Calculations on Ti on Hf's site in monoclinic HfO2 (space group P21/c) (in the growth that favours it most, with chemical potentials relative to the elements of -2.02 eV for Ti and -3.43 eV for Hf) with r2SCAN with HSE06 band edges (remark: not checked against measurements) yield a defect formation energy at the valence band maximum (q = 0) of 0.44 eV, a defect formation energy at the valence band maximum (q = -1) of 4.39 eV, a defect formation energy at the valence band maximum (q = -2) of 9.44 eV and a formation energy with the Fermi level at midgap of 0.44 eV.